Simulation summary

Compound	Symmetry	System	lab value	Method	Remark	Result
L11 NiCu	#166	-	-	PBE	-	average Fermi velocity 3.534 10⁵ m/s
TiNi austenite	-	-	-	PW91	doubtful	average Fermi velocity 3.338 10⁵ m/s
Ag	Fm-3m	-	shear modulus 29 GPa (polycrystal, cast block, average over directions, torsion), Young's modulus 75.8 GPa (fcc, average), C11 120 GPa (fcc, single crystal, 298 K), C12 93.4 GPa (A1, single crystal, 298 K, adiabatic), C44 46 GPa (single crystal, 300 K)	PBE	-	average Fermi velocity 13.88 10⁵ m/s; modulus of rigidity (Hill average) 27.63 GPa; modulus of elasticity (Hill average) 75.35 GPa; C11 111.9 GPa; C12 82.15 GPa; C44 41.79 GPa
TiCoMoAl	F-43m	on the lattice of TiWMoAl	-	PBEsol	doubtful	average Fermi velocity 2.421 10⁵ m/s
cubic BaGd	#221	+2% biaxial strain in the (001) plane	-	LDA	-	average Fermi velocity 1.398 10⁵ m/s; maximum site-projected spin moment 6.856 μB; strain-induced change in total energy 0.650 meV atom⁻¹; average in-plane stress (tensile positive) 0.118 GPa
B2 AlIr	Pm-3m	-	-	WC	-	average Fermi velocity 4.063 10⁵ m/s
orthorhombic Nb2SiS	#44	-	-	revTPSS	-	average Fermi velocity 3.269 10⁵ m/s
WHfCSi	R3m	-	-	PW91	-	average Fermi velocity 3.681 10⁵ m/s